With r2SCAN meta-GGA, we obtain for the (10-10) surface of Ti6In2O [P-3m1] (10.2 Å film) a surface energy σ of 1.7 J/m^2.